First-principles data

At the PBE level, rhombohedral TaSiC₂ (No. 160) (remark: doubtful: it includes the strain energy of another functional's geometry) shows a ΔEf of 0.06 eV atom⁻¹.